GGA-PBEsol gives neutral interstitial aluminum (Al_i) in MnAl5 (P2_1/m) (36-atom cell, Al-rich) (remark: doubtful: the cells may be in different spin or electronic states, so their differences needn't come from the stated change) an E_form of 1.26 eV. DFT-LDA gives BaSrSnTe3 (C2) (remark: doubtful: it includes the strain energy of another functional's geometry) a ΔHf of -1.21 eV/atom. vdW-DF-cx predicts that antimony on the tellurium site (Sb_Te) (site 3 of 3) in monoclinic tantalum ditelluride (C2/m) (1 in 18) has a density of states N(E) averaged over approximately EF ± 0.4 eV of 0.428 states/eV per atom. r²SCAN gives phosphorus on the sulfur site (P_S) in Pd3S (Cmcm) (1 in 8) a density of states N(E) averaged over approximately EF ± 0.4 eV of 0.510 states/eV per atom. r2SCAN+rVV10 predicts that a neutral hafnium monovacancy (V_Hf) in ScHf2Co4Si4 (C2/m) (33-atom cell, from the pure elements) (remark: doubtful: it includes the strain energy of another functional's geometry) has an E_form of 4.80 eV. PET-OMat-S (machine-learned potential) predicts that Ba2SrMg2As4 (C2/m) has a mean atomic volume of 29.1 A^3/atom. HSE gives the (001) surface of KLiCu2Cl4 (I222) (12.0 Å film) a calculated minimum vertical band gap of 3.901 eV. B1WC gives a neutral selenium monovacancy (V_Se) (site 1 of 6) in HfSnSSe3 (P3m1) (36-atom cell) a calculated widest gap in the density of states around EF of 1.102 eV and a calculated E_LUMO − E_HOMO of 1.102 eV. r2SCAN+SOC gives iodine on the selenium site (I_Se) in Cd4SSe2Te (I-42m) (1 in 8) (remark: doubtful: it includes the strain energy of another functional's geometry) a substitution energy of 1.20 eV. r²SCAN gives UN (Fm-3m) a magnetization M of 0.80 μ_B/atom. GGA-PBEsol predicts that germanium on the arsenic site (Ge_As) in In3P2As (Pmm2) (1 in 4) has a substitution energy of 1.22 eV. HSE predicts that K2NaCdF6(100) surface (I4/m) (9.0 Å film) has a calculated band gap of 0.00 eV.